{"formula": "Sc₂Pd₃ZnSi₄", "sg": "P-4m2", "case": "on the lattice of Y2Pd3ZnSi4", "xc": "MACE-MPA-0 (machine-learned potential)", "bulk modulus B0 [GPa]": 94}